At the r²SCAN level, Na4NpO4(OH)3·2H2O in P-1 shows a bulk over shear modulus of 2.31, a longitudinal sound speed of 4.06 km/s, a transverse sound speed of 2.13 km/s, a mean sound speed of 2.38 km/s, a Debye temperature of 319 K and a minimum lattice thermal conductivity of 0.94 W/(m K).
At the r2SCAN+rVV10 level, KCeVS4 in P21/m shows a mean Bader charge (K) of 0.84 e, a mean Bader charge (Ce) of 1.90 e, a mean Bader charge (V) of 1.53 e and a mean Bader charge (S) of -1.07 e.
At the r2SCAN+rVV10 level, K2Pd3Se4 in Fddd shows a volume of 24.8 Å³ per atom.
At the r²SCAN level, GdMoC2 in Pnma shows a states at the Fermi level per eV per atom of its element (Gd 5d) of 0.27, a states at the Fermi level per eV per atom of its element (Gd 4f) of 0.042, a states at the Fermi level per eV per atom of its element (Mo 4d) of 0.55 and a states at the Fermi level per eV per atom of its element (C 2p) of 0.18.
According to r²SCAN, TlTm(SO4)2 in C2/m has a mean Bader charge (Tl) of 0.90 e, a mean Bader charge (Tm) of 2.35 e, a mean Bader charge (S) of 4.12 e and a mean Bader charge (O) of -1.44 e.
According to r²SCAN, Ca3Sc2HfAs6 in C2/m has a mean interband ε2 from 800 to 2500 nm of 13.
At the r2SCAN+U level, ludwigite-type Ni2CrO2(BO3) shows a mean electron mass of 5.20 electron masses.
According to r²SCAN, ZrO2 in Pnma has a nearest neighbours (Zr–O) of 2.07 Å.
According to r2SCAN+rVV10, C9H12O3S in P21 has a bulk modulus of 13 GPa.
According to r²SCAN, alpha-TiPt has a net moment of 0.00 μB per atom.
According to r²SCAN, V4GaSnC2 in P-6m2 (remark: metallic, and in good metals electrons carry most of the heat) has a bulk over shear modulus of 1.56, a longitudinal sound speed of 6.67 km/s, a transverse sound speed of 3.92 km/s, a mean sound speed of 4.34 km/s, a Debye temperature of 556 K and a minimum lattice thermal conductivity of 1.5 W/(m K).
According to r²SCAN, LiSr2PtN2 in Pmmm has a reflectance (450 nm) of 28 %, a reflectance (550 nm) of 28 %, a reflectance (633 nm) of 38 % and a reflectance (650 nm) of 39 %.
At the r²SCAN level, Mo2CoNi in Pmm2 shows an elastic constant (C44) of 105 GPa, an elastic constant (C55) of 31.1 GPa and an elastic constant (C66) of 96.2 GPa.
At the r2SCAN+rVV10 shifted to the HSE06 gap level, Li2CaHfCl8 in P-1 shows an onset of direct absorption at 1 per μm of 5.17 eV, a calculated onset above band gap of 0.23 eV, an onset of direct absorption at 10 per μm of 5.62 eV, a direct absorption at 589 nm of 0.00 per μm and an efficiency of an ideal solar cell 0.5 μm thick by direct absorption of 0.0 %.
At the r²SCAN level, Ac3O4I in P4/mmm shows a distance to the next valence band of 0.02 eV.
According to r²SCAN, Ag9AlS6 in P1 has an energy of formation of -0.32 eV per atom.
At the r²SCAN level, ordered Hf0.5Zr0.5PtCuIn in P-4m2 shows a quadrupole coupling size (Zr) of 1.95 MHz, a highest NQR line (Zr) of 0.585 MHz, a field gradient Vzz (Cu) of 0.47 ×10²¹ V/m², a field gradient's asymmetry (Cu) of 0.88, a quadrupole coupling size (Cu) of 2.51 MHz and a highest NQR line (Cu) of 1.40 MHz.
According to r²SCAN, CsK2CuO2 in Pnnm has a hole mass (along a) of 9.0 m_e, a hole mass (along c) of 12 m_e and a hole mass (along b) of 18 m_e.
According to r²SCAN, BaCaCuGe2Si in Fmmm has a states at the Fermi level per eV per atom of its element (Ba 5d) of 0.18, a states at the Fermi level per eV per atom of its element (Ca 3d) of 0.17, a states at the Fermi level per eV per atom of its element (Cu 3d) of 0.049, a states at the Fermi level per eV per atom of its element (Ge 4s) of 0.005, a states at the Fermi level per eV per atom of its element (Ge 4p) of 0.16 and a states at the Fermi level per eV per atom of its element (Si 3p) of 0.16.
According to r2SCAN shifted to the HSE06 gap, Mg2Sc3TiS8 in R-3m has a refractive index at long wavelengths of 2.38, an electronic permittivity of 5.65, a refractive index at 589 nm of 3.14, a birefringence at long wavelengths of 0.078, a birefringence at 589 nm of 0.634 and an onset of direct absorption at 1 per μm of 2.10 eV.
According to r²SCAN, Tm2Rh3Ge5 in C2/c has an elastic constant (C44) of 64.9 GPa, an elastic constant (C55) of 35.2 GPa, an elastic constant (C66) of 63.4 GPa, an elastic constant (C15) of 24.7 GPa, an elastic constant (C25) of -0.1 GPa and an elastic constant (C35) of -7.1 GPa.
At the r²SCAN level, Fe2CoRh8 in C2/m shows a resistivity times mean free path along worst axis of 18.5 ×10⁻¹⁶ Ω m².
At the r²SCAN level, Sr2Rh3AuSn4 in P-4m2 shows an absorption of a small sphere in water (400 to 700 nm) of 32 μm²/μm³ and an absorption of a small sphere in water (700 to 1350 nm) of 6.1 μm²/μm³.
At the r²SCAN level, La6Ga11TaO28 in C2 shows an electrons per atom (filled shells, La 5d) of 1.1, a band centre from the valence band top (filled shells, La 5d) of -2.26 eV, an electrons per atom (filled shells, La 4f) of 0.2, a band centre from the valence band top (filled shells, La 4f) of -1.45 eV, an electrons per atom (filled shells, Ga 4s) of 0.5 and a band centre from the valence band top (filled shells, Ga 4s) of -5.08 eV.